crystal; case; functional; remark; result
interstitial O near the a-La2O3/a-SiO2 interface; 1.8 Å inside a-La2O3 from interface 1, La coordination number 4 (q = +2) and 4 (q = -2); HISS; "one site in one model; the defect moves or rebonds away from this site; not converged with the cell's size; its depth differs with its charge; the same calculation in HSE06 missed its lab check"; transition level above valence band of amorphous La2O3 (+2/0) 1.77 eV
O vacancy in the vicinity of the a-HfO2/a-La2O3 interface; within a-HfO2, 4.3 Å beyond interface 1, first shell of 3 Hf; r2SCAN; "one site in one model; the same calculation in HSE06 missed its lab check"; transition level above valence band of amorphous La2O3 (+1/0) 2.52 eV